{"compound": "rock-salt HfN", "space_group": "#225", "system": "spin-orbit: if heavy", "method": "the Boltzmann equation for a metal (on r2SCAN's electron-phonon coupling, with PBEsol's spin-orbit correction)", "ρph(300 K) [uOhm cm]": 16.33, "lowest principal value of ρe-ph at 300 K from r2SCAN with any correction for spin-orbit interaction [uOhm cm]": 16.33, "ratio of worst-direction to best-direction resistivity in r2SCAN, after any SOC correction": 1.00, "r2SCAN electron mean free path at 300 K, including any spin-orbit correction [nm]": 4.3, "Drude momentum relaxation time of electrons at 300 K in r2SCAN, with any spin-orbit coupling correction included [fs]": 3.6, "r2SCAN resistivity of a square wire of width 8 nm at 300 K, including any spin-orbit correction [uOhm cm]": 22.7, "experiment": "resistivity = 33 μΩ cm (fcc)"}
{"compound": "CrSi12As6", "space_group": "#148", "system": "spin polarization neglected", "method": "r2SCAN meta-GGA", "mass per unit volume [g cm⁻³]": 3.40, "atomisation energy per atom [eV per atom]": 3.77, "total DOS at the Fermi energy [per eV per atom]": 0.191}
{"compound": "Ba4Y3AgAl4O15", "space_group": "#36", "method": "r2SCAN meta-GGA", "magnetic moment [μB/atom]": 0.00}
{"compound": "BaMgAg4", "space_group": "#65", "system": "spin-orbit: if heavy", "method": "phonons alone in r2SCAN, at 300 K", "ρph(300 K) [uOhm cm]": 16.75, "r2SCAN electron mean free path at 300 K, including any spin-orbit correction [nm]": 9.1}
{"compound": "Sr3NiO4", "space_group": "#63", "method": "HSE06 hybrid DFT", "calculated energy gap [eV]": 3.85}
{"compound": "NaSrP", "space_group": "#189", "method": "r2SCAN, of the electrons alone, at long wavelengths", "Δn": 0.009, "refractive index (RI)": 2.590}
{"compound": "Sc3Os2IrGe2B(010)", "space_group": "#38", "method": "r2SCAN meta-GGA", "surface energy γ [J m-2]": 2.06}
{"compound": "4H-GaN(11-20)", "method": "r2SCAN meta-GGA", "ionization energy [eV]": 5.96}
{"compound": "TaO(AsO4)", "space_group": "Cc", "method": "TASK", "calculated TASK lowest direct band gap minus fundamental band gap [eV]": 0.05}
{"compound": "Cs2LiTaO4", "space_group": "#29", "method": "r2SCANh", "remark": "without LO-TO splitting", "highest-frequency Γ mode without LO–TO splitting [1/cm]": 867}
{"compound": "Hf2(CN2)N2", "space_group": "#164", "method": "r2SCAN, of the electrons alone, at long wavelengths", "Δn": 0.334, "refractive index (RI)": 2.438}
{"compound": "HgTiS2", "space_group": "P63/mmc", "method": "r2SCAN meta-GGA", "E_f [eV per atom]": -1.11}
{"compound": "Pb4La4Ti7O24", "space_group": "#1", "method": "r2SCANh", "calculated energy gap [eV]": 3.33}
{"compound": "Na2Zn9Al8", "space_group": "#166", "method": "r2SCAN, from the optical spectrum", "plasma frequency ωp of the free electrons [eV]": 4.81}
{"compound": "Ta3Nb", "space_group": "Pm-3n", "system": "(221) surface", "method": "r2SCAN meta-GGA", "workfunction [eV]": 3.85}
{"compound": "BeWN2(10-13)", "space_group": "#186", "method": "r2SCAN meta-GGA", "remark": "may be polar", "surface energy γ [J m-2]": 2.94}
{"compound": "W2MoTc(211)", "space_group": "#225", "method": "DFT (PBEsol)", "surface energy γ [J m-2]": 3.39}
{"compound": "LiSbO2", "space_group": "#60", "method": "r2SCAN+rVV10", "V/N [Å^3/atom]": 14.9}
{"compound": "TiGe3O8", "space_group": "Immm", "method": "r2SCAN meta-GGA", "mass per unit volume [g cm⁻³]": 5.65, "energy relative to the most stable decomposition products [meV/atom]": 29, "atomisation energy per atom [eV per atom]": 5.39}
{"compound": "CaMgZn2O4", "space_group": "#31", "method": "r2SCAN meta-GGA", "hydrostatic charge constant (dh) [pC/N]": 2.3, "minimum principal piezoelectric strain coefficient for a field along the polar axis [pC/N]": -12.3, "largest shear component of the piezoelectric tensor dij [pC/N]": 30.9, "maximum thickness-shear electromechanical coupling coefficient k² [%]": 28.2}
{"compound": "Cu2SO4", "space_group": "#70", "system": "temperature: 600, bands: hse06, carriers: holes, doping: 19", "method": "strained cells' levels (r2SCAN, without spin-orbit coupling)", "deformation potential E_def of the valence band [eV]": 3.7}
{"compound": "WAlB", "space_group": "Cmcm", "system": "gap: HSE06, wavelength: 365, period: 100, width: 30, height: 150", "method": "Meep, on PBEsol", "wire grid polarizer contrast ratio at 365 nm [dB]": 56.4, "pass-axis transmittance of the wire grid at 365 nm [%]": 58}
{"compound": "CoGa(BO3)2", "space_group": "#148", "system": "temperature: 300", "method": "r2SCAN+U", "lattice thermal conductivity along the most conductive direction at 300 K (BTE, r2SCAN+U) [W/m-K]": 30.15, "κl,avg (300 K, isotopically pure, BTE, r²SCAN+U) [W/m-K]": 29.51, "four-phonon contribution to the total scattering rate of heat-carrying phonons at 300 K (BTE, r2SCAN+U) [%]": 2.6, "phonon mean free path at 50% cumulative lattice thermal conductivity at 300 K (BTE, r2SCAN+U) [nm]": 88.2, "lattice thermal conductivity along the a axis at 300 K from the Boltzmann transport equation with r2SCAN+U [W/m-K]": 30.15, "lattice thermal conductivity along the b axis at 300 K (BTE, r2SCAN+U) [W/m-K]": 30.15}
{"compound": "monazite-type CaSO4", "method": "r2SCAN+rVV10", "mass per unit volume [g cm⁻³]": 3.24, "energy relative to the most stable decomposition products [meV/atom]": 20, "atomisation energy per atom [eV per atom]": 5.21, "experiment": "CaSO4 (Cmcm): density = 2.97 g/cm³ (298 K), cohesive energy = 2887.8 kJ/mol (298 K, standard enthalpy of atomisation)"}
{"compound": "Ba2YFeO6", "space_group": "#225", "method": "r2SCAN+U", "saturation magnetization [T]": 0.00}
{"compound": "In2SbSe2", "space_group": "#12", "method": "r2SCAN+rVV10", "V/N [Å^3/atom]": 28.2}
{"compound": "SnPo(100)", "space_group": "#225", "method": "r2SCAN+rVV10", "workfunction [eV]": 4.04}
{"compound": "Sr5Ge2N6(112)", "space_group": "#15", "method": "r2SCAN meta-GGA", "surface energy γ [J m-2]": 0.91}
{"compound": "beta′-MgAg", "method": "r2SCAN meta-GGA", "lowest principal value of ρe-ph at 300 K from the r2SCAN functional [uOhm cm]": 3.74, "resistivity ratio of the least conductive to the most conductive direction at the r2SCAN level": 1.00, "ρph(77 K) from Ziman's formula with r2SCAN [uOhm cm]": 0.72, "temperature coefficient of the phonon-limited resistivity at 300 K [% per K]": 0.353, "r2SCAN Drude scattering time τ at 300 K [fs]": 17.6, "Drude plasma frequency calculated with r2SCAN [eV]": 8.62}
{"compound": "Cs3TlCu4Ge4Se12", "space_group": "#103", "system": "temperature: 300", "method": "Boltzmann equation in r2SCAN", "mean phonon Γ/ω (r2SCAN, 300 K) [%]": 7.8, "proportion of the phonon thermal conductivity due to interband tunnelling at 300 K in r2SCAN [%]": 63}
{"compound": "Li8Mn8Ga9SbTe24", "space_group": "#119", "method": "HSE06 hybrid DFT", "remark": "the magnetic order is undecided", "magnetic moment [μB/atom]": 0.00}
{"compound": "RbKMoO4", "space_group": "#12", "method": "r2SCAN+rVV10", "magnetic moment [μB/atom]": 0.00}